Within LAK on r²SCAN geometries, an O atom (bonded to 1 Ga and 2 Zn; 3.81 Å from the defect) at interstitial H (charge -1; as H on metal; nearest metals Zn at 1.6 Å, Zn at 1.7 Å, Ga at 2.5 Å, Zn at 2.9 Å and Zn at 2.9 Å) in non-crystalline Ga-Zn oxide of metal composition Ga:Zn = 1:2 (remark: such values missed their lab check; a learned potential made the glass; usually not the lowest form at this charge; includes a lasting rearrangement of the glass) is found to have a quadrupole coupling C_Q of ¹⁷O of 4.43 MHz.
An O atom (bonded to 3 In and 1 Zn; 2.78 Å from the defect) at an O vacancy (charge 0; the missing O was bonded to 2 In and 2 Zn; nearest metals In at 1.3 Å, Zn at 2.1 Å, In at 2.4 Å, Zn at 3.1 Å and Zn at 3.1 Å) in amorphous In-Ga-Zn oxide (In:Ga:Zn = 2:1:3) was studied in r2SCAN (remark: not checked against measurements; a learned potential made the glass; with the core hole its sign may differ), where its initial-state O 1s binding-energy shift (relative to its element's mean in the defect-free film) equals -0.02 eV and its initial-state O 1s binding-energy shift (relative to the same atom without the defect) equals 0.14 eV.
[MoOF(OH)₃(H₂O)]− in water (distorted O_h, 2S+1 = 2) was studied in B3LYP-D4/C-PCM with no outer waters, where its highest harmonic wavenumber equals 3843 cm-1.
Within RPBE, nickel at the Σ13 (510)[001] symmetric tilt boundary of face-centered cubic Cu (one impurity atom per 0.98 nm²) (remark: only its sign in r2SCAN was checked against measurements) is found to have a Rice-Wang change in the work of separation per solute atom (negative if embrittling) (solute at its most stable site on either fracture surface) of -0.01 eV.
a one-layer AgSbP₂Se₆ sheet adopting the CuInP₂S₆ structure (P down, relaxed from a polar starting geometry) was studied in r2SCAN (remark: the same calculation in r2SCAN+rVV10 missed its lab check; it has no polar well), where its height of the mobile cation above the layer's middle equals 0.001 Å.
The etch step *TaCl2 + *Cl → TaCl3(g) (the Ta is an adatom, and takes Cl from the terrace) on Ta(110) + 4.9 Cl nm⁻² (terrace) (in-plane supercell area: 1.23 nm2) was studied in rev-vdW-DF2//r²SCAN+rVV10 (remark: not checked against measurements), where its reaction energy (to the separated products) equals 4.85 eV, its reaction energy (to the adsorbed product in its lowest form found) equals 0.33 eV and its desorption energy of the gaseous product (from its lowest adsorbed form found) equals 4.52 eV.
Within r²SCAN-D4//ωB97X-D3(BJ), the gas-phase ion-pair formation e⁻ + RhCp(vtms)(CO) → RhCp(vtms)⁻ (rearranged) + CO⁺ + e⁻ (vtms: vinyltrimethylsilane) (remark: not checked against measurements) is found to have a thermochemical threshold energy at 0 K of 14.83 eV.
Within r²SCAN+rVV10, the reaction B-O-H* + TiCl4 → B-O-TiCl3* + HCl (next cycle's ligand exchange; following O-H* + BCl3 → O-BCl2* + HCl and then O-BCl2* + H2O → O-BCl(OH)* + HCl and then O-BCl(OH)* + H2O → O-B(OH)2* + HCl; the grafted B is bonded to one O of the surface) on (101)-oriented alpha-cristobalite SiO₂ with a silanol number of 4.9 OH/nm2 (all single silanols) (computational cell spanning 1.63 nm^2) (remark: charges from the smooth valence density) is found to have a Bader charge of the reacting O atom at the transition state of -1.42 e, a Bader charge of the reacting H atom at the transition state of 0.50 e, a Bader charge of the reacting Ti atom at the transition state of 2.15 e and a Bader charge of the reacting Cl atom at the transition state of -0.51 e.
Within HSE06, a Lu substitutional on Hf in monoclinic HfO₂ (#14) (charge 0, spin 1/2, about C1 symmetry, nucleus: O with 3 Hf at 2.04 to 2.16 Å, 2.71 Å from the atom with the most spin) (remark: a lower, rearranged state exists) is found to have an isotropic ¹⁷O hyperfine coupling a of -11.3 MHz, an axial ¹⁷O hyperfine coupling b (A∥ = a + 2b) of -12.3 MHz, a quadrupole coupling eQVzz/h of ¹⁷O of -1.43 MHz, a field-gradient asymmetry η of 0.52, a net spin on the atom (in its Voronoi cell) of 0.071 electrons and a net s spin on the atom (in its PAW sphere) of 0.002 electrons.
Within HSE06, a regular Si-Si bond with added OH near the interface of Si4O5N2 on Si(001) (1.0 Å from interface 1 on the Si side) (remark: one site in one model; a lower structure may be missing; its rebonding leaves an atom further out short of a bond; the defect moves or rebonds away from this site; not checked against measurements) is found to have a binding energy (positive if bound) relative to a free OH radical (charge 0 before and after) of 2.73 eV.
CH₃OH(ads) → CH₂OH(ads) + H(ads) on Me-amd-precovered (2.5 nm⁻²) Rh(111) (1.57 nm² cell, Me-amd: N,N'-dimethylacetamidinate) was studied in harmonic transition-state theory on r²SCAN+rVV10//rev-vdW-DF2 (remark: the same calculation in rev-vdW-DF2 missed its lab check on clean surfaces' barriers; the slab's lower magnetic state isn't used), where its log10 of the forward rate constant in s⁻¹ (200 °C) equals 5.2, its log10 of the forward rate constant in s⁻¹ (300 °C) equals 6.3, its log10 of the forward rate constant in s⁻¹ (400 °C) equals 7.1 and its log10 of the backward rate constant in s⁻¹ (300 °C, per site at unit coverages) equals 5.4.
An O atom (bonded to 3 Al at 1.80 to 2.06 Å; 5.1 Å from the defect's centre; 3.2 Å into the amorphous Al2O3 from the interface) at an O vacancy (charge 0; 1.2 Å into the amorphous Al2O3 from the interface) in a stack of amorphous Al2O3 on amorphous InGa3Zn2O8 was studied in PBEsol ΔSCF on HSE06 geometries (remark: atoms' shifts narrowly missed their lab check; one small model of the interface; includes a wider rearrangement of the stack; atoms move off their sites), where its core-level O 1s binding-energy shift (relative to the same atom without the defect) equals 0.50 eV, its initial-state part of the O 1s shift (relative to the same atom without the defect) equals 0.70 eV and its final-state (screening) part of the O 1s shift (relative to the same atom without the defect) equals -0.20 eV.
a Si vacancy near the interface of SiO2 on 4H-SiC(1-100) (3.7 Å into the 4H-SiC from interface 1, at a site bonded to 4 C) was studied in HISS (remark: one site in one model; shallow levels aren't counted; the defect moves or rebonds away from this site), where its stable charge with the Fermi level at the VBM of 4H-SiC equals 2 e and its stable charge with the Fermi level at the CBM of 4H-SiC equals -3 e.
the decomposition of *HCOOH to *HCO and *OH on CO-modified Mo(321) (CO coverage 9.0 nm⁻²) (periodic surface cell of 1.11 square nanometres) was studied in harmonic transition-state theory on rev-vdW-DF2 (remark: this method missed its lab check on clean surfaces' barriers; the layer has a lower arrangement that the search missed; the barrier may be too high, as the path starts above the reactants' lowest state; the layer rearranges into a higher form than its reference, and a lower one may exist; the search may have missed a lower arrangement of the layer; any barrier to entering the layer is left out), where its log10 of the reaction probability per collision from the gas (300 °C, if the layer doesn't block it) equals 0.0.
Within r2SCAN, vacancy-mediated migration of Bi in hexagonal Si3 Ti5 (#193) (on the Ti sublattice, in a pair with one Ti vacancy) (remark: this method missed its lab check) is found to have an activation energy of diffusion at a fixed vacancy concentration of 2.05 eV.
Within r²SCAN+rVV10, Ba-doped rock-salt CaO (8 Ba replacing Ca in 16 formula units) (one SQS supercell, lattice and ions fully relaxed) (remark: not checked against measurements) is found to have an energy relative to 0.5 rock-salt CaO + 0.5 rock-salt BaO of 234.0 meV per formula unit.
Rh migration by the interstitial mechanism in Nb (Im-3m) was studied in optB86b-vdW on r²SCAN geometries (remark: not checked against measurements; activation energies built on it missed their lab check), where its migration barrier (in all three dimensions) equals 0.11 eV.
Within r2SCAN, O_P substitutional defect in the P core of a pure-edge Lomer dislocation in cubic Ga1 P1 (#216) (Burgers vector 1/2⟨110⟩, line along ⟨110⟩, glide plane (001), core structure: 5/7 ring, one defect per 15.4 Å of line) (remark: this method missed its lab check in Si; the crystal between the cell's cores is strongly sheared) is found to have a binding energy to the dislocation (positive if they attract, charge 0) of 1.39 eV.
the surface reaction SiH₃CH₃* → SiH₂CH₃* + H* over CoSi(100) (Co/Si termination) at a Me-amd coverage of 3.2 per nm² (1.56 nm² cell, Me-amd: N,N'-dimethylacetamidinate) was studied in RPBE//rev-vdW-DF2 (remark: the layer has a lower arrangement that the search missed), where its energy of the transition state relative to the gas-phase reactant equals 1.60 eV.
Within r2SCAN, an O atom (bonded to 2 In and 2 Ga at 1.95 to 2.30 Å) in amorphous indium gallium zinc oxide with an atomic ratio of In:Ga:Zn = 2:3:1 (undefected host, quenched structure no. 8) (remark: such values missed their lab check; a learned potential made the glass) is found to have a quadrupole coupling C_Q of ¹⁷O of 2.38 MHz and a field-gradient asymmetry η of 0.77.
As on C's site next to interstitial H in C (Fd-3m) (net spin 1 μB at charge +1 and 0 μB at charge 0, in a metastable form at charge 0) was studied in DD-r²SCAN (remark: the pair isn't bound at some charges), where its transition level above valence band (+1/0) equals 2.94 eV and its transition level below conduction band (+1/0) equals 2.65 eV.
The vacancy–Hf complex (V_{N}–Hf_{Si}) in beta-Si₃N₄ (3-fold Si-coordinated N site, mean distance 1.73 Å, total magnetic moment 1 μB for q = +2 and 0 μB for q = +1) was studied in r2SCAN (remark: one charge is never the lowest (negative U); one vibration describes it poorly; one charge would lose its carrier to a band; from an extrapolated curve; such values missed their lab check), where its Huang Rhys factor (charge +2, from the geometry of charge +1) equals 43.
A Si atom (bonded to 4 Si at 2.34 to 2.62 Å; 0.6 Å from the defect's centre; 4.2 Å into the Si from the interface) at a Si vacancy (charge 0; 4.6 Å into the Si from the interface) in a stack of HfO₂/Si(001) interface was studied in HSE06 ΔSCF (remark: atoms' shifts narrowly missed their lab check; one small model of the interface; atoms move off their sites; the defect has rebonded away from its first site; the frozen core made Si's shifts 12% too large in test molecules), where its core-level Si 2p binding-energy shift (relative to the same atom without the defect) equals 0.59 eV.
Within rev-vdW-DF2, an ordered monolayer of the alcohol C4H10O (R-OH → RO* + H*, R = butyl, H* on a surface anion) on bare m-ZrO₂(-111) surface (surface density 4.51 molecules per nm², 2 in each cell) (remark: this kind of calculation missed its lab check; such changes were mostly too negative; protons moved, so the layer isn't quite the equation's product) is found to have a change in work function on coating (the step in the vacuum level, with no band bending) of -1.47 eV.